Computed values

| Formula | Symmetry | Case | Method | Remark | Result |
|---|---|---|---|---|---|
| gas-phase dissociation MoCp2F2 → MoCpF2 + Cp | - | - | PBE0-D3(BJ)//ωB97X-D3(BJ) | not checked against measurements; a ground state's spin is unsure | bond dissociation energy at 0 K 2.39 eV |
| O at an interstitial site in amorphous In-Ga-Zn oxide (In:Ga:Zn = 3:2:1 at. ratio) | - | at a site where it rests at charge 0 as a peroxide ion, with O bonded to Ga at 1.97 Å, Ga at 2.02 Å, Zn at 2.15 Å, and O bonded to In at 2.18 Å, Zn at 2.24 Å, Fermi level at the conduction band minimum, against ½O2 | HISS | a learned potential made the glass; not checked against measurements, and a related check on crystals missed; a single hole may be bound too weakly; one site in one model | formation energy (charge -1) 0.25 eV |
| cleavage of the Ge–H bond in the SiGe cluster model GeH2(SiH3)–H by HF in aqueous solution | - | 3 further explicit waters, etchant at 1 mol/L, direct path with no adduct | r²SCAN-D4/SMD//B3LYP-D4 | this method missed its lab check | Gibbs energy of the reactant complex relative to the separated reactants (25 °C) 29.3 kJ/mol; Gibbs energy of the transition state relative to the separated reactants (Ge-F forms, Ge-H breaks and 4 H transfers, 25 °C) 130.1 kJ/mol; Gibbs energy of the product complex relative to the separated reactants (25 °C) 21.2 kJ/mol |
| wurtzite beryllium oxide | - | Ga_Be defect, charge +1, no free-carrier scattering, 1e20 defects/cm³ | PBEsol (partly with r²SCAN force constants) + T-matrix and Boltzmann transport | the same calculation in r2SCAN missed its lab check on dopants that give free carriers | mean phonon-defect scattering rate from the mass change alone (3 THz) 4.3 ns⁻¹; mean phonon-defect scattering rate from the mass change alone (4 THz) 26 ns⁻¹; mean phonon-defect scattering rate from the mass change alone (6 THz) 360 ns⁻¹; mean phonon-defect scattering rate from the mass change alone (8 THz) 92 ns⁻¹; mean phonon-defect scattering rate from the mass change alone (12 THz) 56 ns⁻¹; mean phonon-defect scattering rate from the mass change alone (16 THz) 74 ns⁻¹ |
| Cu(100) with 3.9 Br per nm² on its terrace | - | etch step *CuBr + *Br → CuBr2(g) (the Cu is an adatom, and takes Br from the terrace), 1.01 nm² cell | r²SCAN+rVV10 | not checked against measurements | reaction energy (to the adsorbed products, before desorption) -0.09 eV |
| the gas-phase dissociation RuF4⁺ → RuF3⁺ + F | - | - | ωB97M-V//ωB97X-D3(BJ) | not checked against measurements; a ground state's spin is unsure | dissociation energy at 0 K 2.41 eV |
| Ta_Mo in MoSi2(112) (tetragonal, Si-terminated, site depth 3.1 Å) | - | - | r²SCAN+rVV10 on rescaled rev-vdW-DF2 geometries | the same calculation in rev-vdW-DF2 missed its lab check on pure metals | substitution energy (Ta taken from solid Ta, Mo returned to solid Mo) 0.50 eV; segregation energy (from the like site 5.0 Å deep, negative if this site is favored) -0.07 eV |
| BN | F-43m | Ta on B's site, neutral, 2 unpaired electrons | GGA-PBEsol | rough, as a distortion around the defect is nearly unstable; the force constants are rough | on-site force constant of Ta (in any direction) 29.6 eV/Å² |
| bare RuAl(110) | - | C atom (bonded to 2 H and 2 C; one of 2 alike) of intact adsorbed BuSH, coverage 1.00 per nm² | r²SCAN on r²SCAN+rVV10 geometries | at best metastable, as a reacted form is lower; the hole is probably overscreened in this small cell; a charge-transfer final state, so the main line may lie higher | Bader charge of C (with the core hole, counting its charge) -1.06 e; adsorbate's gain of Bader electrons with the core hole (which overstates the charge transfer) 0.46 |
| [Rh(cyclo-CCHCHCHCH)(CH2CHCHCH2)] adsorbed on the (111) surface of rhodium | - | - | rev-vdW-DF2 | - | shortest bond from adsorbate Rh to surface Rh 2.48 Å; shortest bond from adsorbate C to surface Rh 2.12 Å; longest Rh-C bond length within the adsorbate 2.14 Å; longest C-C bond length within the adsorbate 1.49 Å |
| clean W(110) surface | - | AlCl3 adsorbed on a full inhibitor layer of (dimethylamino)trimethylsilane (bound by SiMe3(NMe2) → SiC5H14N* + ½ H2; 2.0 per nm²), 1.48 nm² cell, gas at 10 Pa | transition-state theory on optB88-vdW//r²SCAN+rVV10 | not checked against measurements; with estimated vibrations | log10 of the equilibrium fractional coverage by the intact molecule, ignoring reactions (250 °C) 0.0 |
| the gas-phase reaction TiCl4 + NH3 → TiCl3(NH2) + HCl | - | - | ωB97M-V//PBE0-D3(BJ) | not checked against measurements; the barrier from the reactants' complex may be much higher | activation enthalpy at 298 K (one step, from separated reactants) 80.0 kJ/mol; Gibbs energy of activation at 298 K and 1 bar (one step, from separated reactants) 119 kJ/mol; Gibbs energy of activation at 500 K and 1 bar (one step, from separated reactants) 146 kJ/mol; Gibbs energy of activation at 700 K and 1 bar (one step, from separated reactants) 173 kJ/mol |